Simulation summary

## B4MgMo(112) slab (space group Immm), sites: 1
RPA, on RPBE's structures results
adsorption energy of N in the RPA: -0.80 eV